Calculated properties

At the r2SCAN meta-GGA level, a 2D sheet of TaSnTe4 (isotropic in-plane strain of +3%) shows a calculated Eg of 0.00 eV.
At the GGA-PBE level, BaMgTe2O7 (Ama2) (-3% uniaxial strain along [100]) shows a calculated Eg of 1.98 eV.
According to GGA-PBE, ScInAl2N4 (P3m1) ((11-20) plane strained biaxially by -2.25%, remaining dimensions unchanged) has a calculated Eg of 1.72 eV.
According to PBE0@PBE, SnBrI (P3m1) has a calculated Eg of 3.23 eV.
At the LAK level, Sr2Ca2As2O (Cmm2) ((100) plane strained biaxially by +2%, remaining dimensions unchanged) shows a calculated Eg of 1.82 eV.
According to GGA-PBEsol, TaNb7C8 (Fmm2) has a calculated Eg of 0.00 eV.
At the GW (G0W0 from PBE) level, rutile GeO2 (P42/mnm) shows a calculated Eg of 3.63 eV. Measurements on GeO2 (P42/mnm) find a band gap of 4.68 eV (rutile).
At the RPBE level, K2AgFeF6 (Fm-3m) (remark: not the ground state) shows a calculated Eg of 0.67 eV.